Simulation summary

1. dehydrated surface of amorphous SiO2 bearing strained, exposed Si centers and 1.4 free OH groups per square nanometer, reaction Mo(CO)6 → Mo(CO)5* + CO, 1.45 nm² surface unit cell, gas-phase pressure of 10 Pa: transition-state theory on r2SCAN+rVV10 (remark: this method missed its lab check on sticking probabilities; one patch of a glass that a learned potential made; the slab has a lower form) log10 of the net turnover frequency in s⁻¹ at 150 °C, neglecting competing reactions -8.5, log10 of the net turnover frequency in s⁻¹ at 250 °C, neglecting competing reactions -6.8, log10 of the net turnover frequency in s⁻¹ at 350 °C, neglecting competing reactions -5.7, log10 of the net turnover frequency in s⁻¹ at 450 °C, neglecting competing reactions -4.9